Computed values

Ca$_3$Ag$_3$As$_2$P [P$\bar{6}$2m, #189] by DFT (PBEsol) → largest normal-mode wavenumber at the simulation cell's Brillouin-zone center 243.5 cm⁻¹, mixing enthalpy with respect to P$\bar{6}$2m CaAgAs and P$\bar{6}$2m CaAgP 4.834 meV/atom
vacancy-ordered double perovskite Rb$_2$SnBr$_6$ [Fm$\bar{3}$m, #225] by DFT (PBE) → largest normal-mode wavenumber at the simulation cell's Brillouin-zone center 199.1 cm⁻¹
LiInO2 [R-3m] by DFT (PBEsol) → largest normal-mode wavenumber at the simulation cell's Brillouin-zone center 484.5 cm⁻¹
AgCuAl4 [Cmme] by PET-MAD-S 1.6 (machine-learned potential) → largest normal-mode wavenumber at the simulation cell's Brillouin-zone center 312.5 cm⁻¹
cesium potassium fluoride (CsKF$_2$) [P4/mmm, #123] by PET-MAD-S 1.6 (machine-learned potential) → largest normal-mode wavenumber at the simulation cell's Brillouin-zone center 214.2 cm⁻¹
W$_3$Te$_2$S$_4$, nanosheet by r2SCAN meta-GGA → largest normal-mode wavenumber at the simulation cell's Brillouin-zone center 401.1 cm⁻¹
BaSr3Zr2Sn2O12 [I4mm] by DFT (PBEsol) → largest normal-mode wavenumber at the simulation cell's Brillouin-zone center 842.6 cm⁻¹
Y$_4$P$_2$Se$_3$ [P$\bar{6}$m2, #187] by PET-MAD-S 1.6 (machine-learned potential) → largest normal-mode wavenumber at the simulation cell's Brillouin-zone center 251.9 cm⁻¹
indium gallium antimonide (InGa$_3$Sb$_4$) [P$\bar{4}$3m, #215] by DFT (PBEsol) (remark: doubtful) → largest normal-mode wavenumber at the simulation cell's Brillouin-zone center 199.5 cm⁻¹
MgIn3Pt4Zn4 [Pmm2] by PET-MAD-S 1.6 (machine-learned potential) → largest normal-mode wavenumber at the simulation cell's Brillouin-zone center 288.6 cm⁻¹
LiO$_4$Cl [Cmcm, #63] by DFT (PBE) → largest normal-mode wavenumber at the simulation cell's Brillouin-zone center 1078 cm⁻¹
zinc-blende SiGe [F-43m] by DFT (PBEsol) → largest normal-mode wavenumber at the simulation cell's Brillouin-zone center 409.3 cm⁻¹